DFT results

Compound, Space group, Case, Method, Bulk modulus K [GPa], experiment
tetragonal BiSc2InN4, "P4/mmm, no. 123", cell parameters taken from YSc2InN4, SevenNet-0 (machine-learned potential), 204, -
Sr2RuPbO6, P4/mmm, -, MACE-MPA-0 (machine-learned potential), 120, -
trigonal Se, "P3121, no. 152", -, PBE+D3(BJ), 28, "bulk modulus = 9.1 GPa (hexagonal, 298 K)"
KLaHf2O6, P4/mmm, -, PBE, 162, -
rhombohedral LiScF4, "R-3m, no. 166", -, SevenNet-0 (machine-learned potential), 59, -
triclinic LuAgV4O12, "P-1, no. 2", -, MACE-MPA-0 (machine-learned potential), 76, -
orthorhombic ordered Ta0.5Nb0.5C, "Pmm2, no. 25", -, PBEsol, 299, -
wurtzite CdTe, P63mc, -, Stillinger-Weber (force field), 43, CdTe (4-coordinated): bulk modulus = 42 GPa
tetragonal Ba2TiPbO6, "P4/mmm, no. 123", -, PBE, 122, -
Y3InO, Pm-3m, -, MACE-MPA-0 (machine-learned potential), 71, -
tetragonal CsMnSb, "P4/nmm, no. 129", -, PET-OMat-S (machine-learned potential), 17, -
WZ GaAs, -, -, MACE-MPA-0 (machine-learned potential), 66, "GaAs (F-43m): bulk modulus = 76 GPa (polycrystal, 298 K)"
monoclinic HfZrNb2O8, "Pm, no. 6", -, MACE-MPA-0 (machine-learned potential), 150, -
L12 NiAu3, -, -, PET-OMat-S (machine-learned potential), 147, -
AlB2-type TiB2, P6/mmm, -, SevenNet-0 (machine-learned potential), 257, bulk modulus = 244 GPa
Nb2TaRu3, P4/mmm, -, PET-OMAD-S (machine-learned potential), 240, -